First-principles data

DFT-PBE predicts that a thin film exposing the (110) face of ordered Ta0.25Nb0.75 (about 12 Å thick) has a density of states N(E) averaged over approximately EF ± 0.2 eV of 1.323 states/eV per atom.
DFT-HSE06 predicts that trigonal ordered GaAs0.5Sb0.5(11-20) (No. 156) (10.6 Å film) has a calculated direct gap Eg,dir of 1.313 eV. Experimentally, bulk GaAs0.5Sb0.5 (alloy, F-43m) has a band gap of 0.81 eV.
DFT-PBE gives a thin film exposing the (001) face of AlNi (about 10 Å thick (on the ordered crystal's own axes), with Ge for the outermost Al) a work function Φ of 4.55 eV.
r²SCAN+rVV10 gives a V_Te[0] center (site 1 of 4) in monoclinic MoSeTe (No. 8) (24-atom cell, from the pure elements) an E_form of 2.39 eV.
DFT (LDA) predicts that a sheet of HfSeTe (P3m1) (1 layer) has a density of states N(E) averaged over approximately EF ± 0.2 eV of 0.248 states/eV per atom.
DFT-PBE predicts that tetragonal CuMgAs(001) (No. 129) (12.5 Å film) has a density of states N(E) averaged over approximately EF ± 0.2 eV of 0.084 states/eV per atom.
DFT-PBE gives Pt8GeSi7 (Pm) a volume per atom of 15.6 Å3/atom.
DFT-PBEsol predicts that a V_Cu[0] center in tetragonal CuZr2Se4 (No. 141) (28-atom cell, from the pure elements) has an E_form of -0.32 eV.